{"formula": "Ge dangling bond (backed by three Ge) with added OH near the interface of Al2O3 on Ge(001)", "case": "d = 0.5 Å into Ge, interface 2: lower Ge(001)/Al2O3", "xc": "HISS", "remark": "one site in one model; the site was built around H, so may be tight; a lower structure may be missing; not checked against measurements", "Eb (positive if bound) relative to an isolated OH radical at fixed charge 0 [eV]": 3.61, "binding energy (positive if bound) relative to a free OH radical (Fermi level at the VBM of Ge) [eV]": 3.61, "binding energy (positive if bound) relative to a free OH radical (Fermi level at mid-gap of Ge) [eV]": 3.51, "binding energy (positive if bound) relative to a free OH radical (Fermi level at the CBM of Ge) [eV]": 3.05}
{"formula": "a Si dangling bond (backed by two O and one Si) with added OH near the interface of SiO2 on Si(110)", "case": "1.4 Å into the amorphous SiO2 from interface 1", "xc": "r2SCAN", "remark": "one site in one model; the site was built around H, so may be tight; a lower structure may be missing; not checked against measurements", "Eb (positive if bound) relative to an isolated OH radical at fixed charge 0 [eV]": 5.52, "binding energy (positive if bound) relative to a free OH radical (Fermi level at the VBM of Si) [eV]": 5.23, "binding energy (positive if bound) relative to a free OH radical (Fermi level at mid-gap of Si) [eV]": 5.52, "binding energy (positive if bound) relative to a free OH radical (Fermi level at the CBM of Si) [eV]": 5.52}
{"formula": "a Si dangling bond (backed by two O and one Ge) with added OH near the interface of SiO2 on Ge(001)", "case": "1.1 Å into the amorphous SiO2 from interface 2", "xc": "HSE06", "remark": "one site in one model; the site was built around H, so may be tight; a lower structure may be missing; not checked against measurements", "binding energy (positive if bound) relative to a free OH radical (Fermi level at the VBM of Ge) [eV]": 4.28, "binding energy (positive if bound) relative to a free OH radical (Fermi level at mid-gap of Ge) [eV]": 4.61, "binding energy (positive if bound) relative to a free OH radical (Fermi level at the CBM of Ge) [eV]": 4.94}